First-principles data

Within r²SCAN, an ordered alloy with S on 1 of 16 Si sites in Si (Fd-3m) (R3m Si15S simulation cell, zero net charge) (remark: a metastable form, as the cell has a lower one with no load) is found to have a lattice constant a_avg expressed for the parent unit cell of 5.436 Å, a mean interaxial angle α in the host-cell setting of 89.33 °, a mean lattice angle β of the host cell of 89.33 ° and a mean lattice angle γ of the host cell of 89.33 °.